formula	symmetry	theory	remark	formation energy from the elements [eV/atom]
tetragonal CuGa3Sb2Te2	P-4m2	r2SCAN	-	-0.28
tetragonal K2TaSBr5	I4mm	PBEsol	-	-1.40
tetragonal Ba2InO3F	P4/nmm	r2SCAN	-	-2.81
rhombohedral SnTi2Se6	R-3	r²SCAN+D3(BJ)-ATM	-	-0.95
tetragonal Nb2Co2GaBi	I-42d	PBEsol	-	-0.23
tetragonal ScAg2In4	P4/mmm	PET-MAD-S 1.6 (machine-learned potential)	-	-0.24
tetragonal Ga4PAsSb2	P-4m2	HSE06	-	-0.31
Nb2S5	Fdd2	mBEEF	doubtful: it includes the strain energy of another functional's geometry	-0.71